Calculated properties

A neutral Pd-on-Ca antisite in Ca2Pt3PdSi4 in C222 (30-atom cell) was studied in PBEsol, where its density of states within about 0.4 eV of the Fermi energy equals 0.423 states/eV per atom. Within r2SCAN, InBi in I4/m is found to have a density of states within about 0.4 eV of the Fermi energy of 0.493 states/eV per atom.